First-principles data

When Ge5 Si9 (R3m) (-1.5% biaxial strain in the (0001) plane) is calculated with PBEsol, the strain perpendicular to the (0001) plane is 0.663 %.
When rhombohedral barium metatitanate (+1.6% uniaxial strain along [0001]) is calculated with rigid-ion Morse (force field) (remark: doubtful), the E(ε) − E(0) is 3.067 meV per atom and the uniaxial tensile stress (negative in compression) is 4.798 GPa.
When C1 N1 Zr3 (R-3) is calculated with LDA, the electronic DOS in a window of about ±0.2 eV centered on the Fermi energy is 0.723 states/eV per atom.
We ran PBEsol on As5 Ga3 In3 N1 (Pm) (+1.6% uniaxial strain along [001], other dimensions held) and found that its E(ε) − E(0) is 2.345 meV per atom and its uniaxial tensile stress (negative in compression) is 2.084 GPa.
We ran SCAN on ordered Ge0.5Si0.5C (P3m1) and found that its electronic DOS in a window of about ±0.4 eV centered on the Fermi energy is 0.161 states/eV per atom.
We ran PBE on ordered Cd0.25Zn0.75S0.5Se0.5 (Cmm2) (+1.6% biaxial strain in the (100) plane) and found that its a-axis lattice constant is 7.947 angstrom, its lattice parameter b is 8.214 angstrom, its cell parameter along the c axis is 5.793 angstrom, its calculated density is 4.661 g/cc, its ⟨d_NN⟩ is 2.446 angstrom and its shortest Zn–X distance (X in the first shell) is 2.399 angstrom.
We ran PBE on O1-nickel(IV) oxide (P-3m1) (-1% biaxial strain in the (0001) plane) and found that its calculated VBM–CBM gap is 0.9 eV.
We ran PBEsol on cubic CsCdCl3 (Pm-3m) (+3% biaxial strain in the (001) plane, other dimensions held) and found that its E(ε) − E(0) is 11.77 meV per atom and its ⟨σ_∥⟩ (tension positive) is 2.103 GPa.
When O6 Pb2 Sn1 Zr1 (P4mm) is calculated with LDA, the calculated VBM–CBM gap is 2.3 eV.
When C1 Hf1 N2 Nb2 (P3m1) (+1.5% biaxial strain in the (0001) plane) is calculated with SevenNet-0 (machine-learned potential), the volume per atom is 12 Å³ per atom.
When Al1 N4 Sc2 Y1 (I4/mmm) (+3% uniaxial strain along [100], other dimensions held) is calculated with PBEsol, the E(ε) − E(0) is 9.921 meV per atom and the uniaxial tensile stress (negative in compression) is 8.900 GPa.
We ran PBEsol on Br1 In2 N1 (R3m) and found that its electron effective mass m* is 0.08 m_e.